DFT results

Within hybrid DFT (HSE06), a vacancy on the Ga sublattice paired with a substitutional Al impurity at the Ga site in GaN (charge -1, spin 1, about C1 symmetry, nucleus: Ga with 4 N at 1.92 to 1.96 Å, 1.92 Å from the atom with the most spin, the 3rd highest in isotropic coupling's size of 3 such) is found to have a ⁶⁹Ga quadrupole coupling constant of 10.9 MHz, an EFG asymmetry parameter η of 0.07, a Voronoi spin population of the atom of -0.004 electrons, a PAW-sphere s spin population of the atom of -0.006 electrons, a net p-electron spin within the atom's projector augmented-wave sphere of -0.011 electrons and a d-projected spin magnetization within the atom's PAW sphere of 0.009 electrons.